## missing O atom near the interface of amorphous HfO2 with amorphous InGa3Zn2O8, at a depth of 3.4 Å in amorphous HfO2 from interface 1, 4-fold coordinated by Hf
HSE06 results
remark: one site in one model; shallow levels aren't counted; a lower structure may be missing
charge state stable throughout the band gap of amorphous InGa3Zn2O8: 2 e

## near-interface Ti_Ga in an a-Al2O3/a-InGa3Zn2O8 stack, depth in a-InGa3Zn2O8 = 2.2 Å, relative to interface 1
r2SCAN results
remark: one site in one model; shallow levels aren't counted
charge state stable throughout the band gap of amorphous InGa3Zn2O8: 1 e